Calculations on EtSH adsorbed on hydroxylated MgO(111), with 13.1 bridging OH per nm² (coverage 1.09 per nm², intact) with r²SCAN+rVV10 yield a deformation energy of the surface of 0.08 eV, an adsorbate deformation energy of 0.01 eV, an interaction energy of the deformed adsorbate and surface of -0.54 eV and a non-local dispersion part of the adsorption energy of -0.23 eV. With r²SCAN+rVV10, we obtain for SF6 on hydroxylated bixbyite Y2O3(111) with 3.1 bridging OH per nm² (coverage 0.52 per nm², intact) (remark: at best metastable, as a reacted form is lower in r2SCAN+rVV10) a deformation energy of the surface of 0.00 eV, an adsorbate deformation energy of 0.01 eV, an interaction energy of the deformed adsorbate and surface of -0.47 eV and a non-local dispersion part of the adsorption energy of -0.28 eV.